compound & system & method & remark & shortest bond length W-W [Å] & longest bond length W-W [Å] & bond length W-N (to the adsorbate) [Å] \\
\hline
bare W(110) slab & surface W atom (bonded to 10 W, and to N of the adsorbate; level with the adsorbate-free surface's top heavy atom) beside intact adsorbed trisilylamine, surface coverage 0.88 nm⁻² & r2SCAN+rVV10 & partly dissociated, with a bond stretched by over 18%; at best metastable, as a reacted form is lower & 2.68 & 3.14 & 2.26 \\